Formula; Symmetry; Theory; Result
WZrBaN₄; P2₁/m; r2SCAN+SOC; "valence spin splitting 0.00 meV; valence spin splitting coefficient α 0.00 eV Å; conduction spin splitting 0.00 meV; conduction spin splitting coefficient α 0.00 eV Å"
PuUK₂O₆; Fm3̄m; r2SCAN+U; "mean Bader basin volume (K) 18.5 Å³; mean Bader basin volume (U) 14.1 Å³; mean Bader basin volume (Pu) 16.1 Å³; mean Bader basin volume (O) 15.5 Å³"
SrRuGa; P4/nmm; r²SCAN; formation energy -0.32 eV per atom
Sc4PdAgGa2; R-3m; r²SCAN; "field gradient Vzz (Ga) 0.18 ×10²¹ V/m²; field gradient's asymmetry (Ga) 0.00; quadrupole coupling size (Ga) 0.757 MHz; highest NQR line (Ga) 0.379 MHz"